Simulation summary

formula & system & functional & remark & smallest bonded N–Al distance [angstrom] & longest N-Al bond distance [angstrom] & N(surface)-Si(adsorbate) bond distance [angstrom] \\
\hline
bare AlN (10-10) substrate & surface N atom (bonded to 3 Al, and to Si of the adsorbate; 0.1 Å above the adsorbate-free surface's top heavy atom; one of 2 alike) beside reacted trisilylamine (split into H7NSi3 (on N) and 2 × H (on Al)), coverage 1.08 × 10¹⁴ cm⁻² & r²SCAN+rVV10 & other products may be lower & 1.90 & 1.99 & 1.71 \\